Calculated properties

r²SCAN with HSE06's shift gives melt-quenched amorphous tin indium oxide (Sn₀.₇₈In₀.₂₂O₁.₈₉) (remark: a learned potential made the glass) a real part of the refractive index at 633 nm of 2.077. r²SCAN+rVV10 predicts that amorphous Zn79Al21 oxide (remark: a learned potential made the glass) has a k_min(300 K) in the Cahill-Pohl model of 1.0 W/mK, a glass-limit thermal conductivity from Cahill's formula for T ≫ Θ_D of 1.2 W/mK, a v_L of 5.50 km/s and a S-wave velocity of 2.72 km/s.